Simulation summary

Within PET-MAD-S 1.6 (machine-learned potential), Si₅C₃Ge₂ (100) in C2, No. 5 (11.4 Å film) (remark: doubtful: the cells may differ in a second way, such as a distortion that only some of them made, so their differences needn't come from the stated change) is found to have a surface energy of 1.7 J/m^2.
Within DFT-PBE, platinum arsenide (PtAs₂) in P-3m1, No. 164 is found to have an electronic density of states near the Fermi level (within about 0.2 eV) of 0.459 states/eV per atom and an average Fermi velocity of 9.805 10⁵ m/s.
A (001) surface slab of lithium fluoride (LiF) (about 10 Å thick, with Ag for the outermost Li) was studied in DFT-PBEsol (remark: doubtful: the gap is so narrow that the bands may be crossed or inverted), where its calculated direct band gap equals 0.086 eV.
The (110) surface of rock-salt NaBr in Fm-3m (6.4 Å film) was studied in SCAN, where its VBM depth below vacuum equals 6.1 eV.
Within LDA (VWN), rocksalt ScN (001) (18.1 Å film) (remark: doubtful: it includes the strain energy of another functional's geometry) is found to have a surface energy of 1.6 J/m^2.
RuB2 in Pmmn was studied in r2SCAN+D3(BJ)-ATM, where its electronic density of states near the Fermi level (within about 0.2 eV) equals 0.192 states/eV per atom.
rutile SnO₂ was studied in HSEsol, where its calculated direct band gap equals 2.672 eV. As measured, it has a band gap of 3.6 eV (n-type).
The neutral point defect Va_Si (site 2 of 6) in tin silicide (Sn₂Si₃) in R3m, No. 160 (30-atom cell, Si-rich) was studied in MACE-MPA-0 (machine-learned potential), where its formation energy equals 1.1 eV.
Hg₃SSeTe (11-20) in P3m1, No. 156 (6.7 Å film) was studied in hybrid DFT (HSE06), where its calculated band gap Eg equals 1.4 eV.
WSeTe in P-3m1, No. 164 was studied in LDA (VWN), where its calculated direct band gap equals 1.289 eV.
Within rigid-ion Morse (force field), ZrTiSi₂O₈ in P-4m2, No. 115 is found to have an E_mix (ref. TiSiO₄ and ZrSiO₄, both F-43m) of 11.17 meV per atom.
The neutral point defect Va_Ta (8-fold site) in Mn5Si3-type Ta₅Si₃ (32-atom cell) was studied in DFT (r2SCAN), where its electronic density of states near the Fermi level (within about 0.4 eV) equals 0.608 states/eV per atom.
The point defect C_N (next to 4 Ga) in indium gallium nitride (InGaN₂) in P3m1, No. 156 (under +2.4% of biaxial strain in the (0001) plane (on the ordered crystal's own axes), 6.25% C) was studied in HSEsol, where its calculated highest occupied to lowest unoccupied eigenvalue gap equals 0.000 eV.
Within DFT (LDA), Ga substituting for Ge (site 1 of 2) in GeSi2N4 in Pm (1 in 4) (remark: doubtful: it includes the strain energy of another functional's geometry) is found to have a substitutional energy of 1.2 eV.
Zr substituting for Hf in Hf2S in P63/mmc (1 in 16) was studied in DFT-PBEsol, where its electronic density of states near the Fermi level (within about 0.4 eV) equals 0.435 states/eV per atom.
Within DFT-PBEsol, the point defect H_C (site 5 of 5) in C₅Si₇ in P3m1, No. 156 (5% H) (remark: doubtful: the cells may differ in a second way, such as a distortion that only some of them made, so their differences needn't come from the stated change) is found to have an electronic density of states near the Fermi level (within about 0.4 eV) of 0.164 states/eV per atom.